## Ni2Zr3B2N3 (space group I4/mmm)
r2SCAN meta-GGA results
Ni 3d partial density of states at the Fermi level per eV per Ni atom: 0.44
Zr 4d partial density of states at the Fermi level per eV per Zr atom: 0.44
B 2p partial density of states at the Fermi level per eV per B atom: 0.12
N 2p partial density of states at the Fermi level per eV per N atom: 0.079

## Mg3TeO6 (space group R-3)
r2SCAN meta-GGA results
average QTAIM atomic volume of Mg: 4.9 Å³
average QTAIM atomic volume of Te: 8.2 Å³
average QTAIM atomic volume of O: 14.6 Å³

## Br8CsIn3 (space group P-3m1, No. 164)
r2SCAN+rVV10 results
theoretical smallest direct gap: 2.54 eV

## yttrium chromate(V) (space group P2_1/c, No. 14)
r2SCAN+U results
electron band mass: 5.10 m0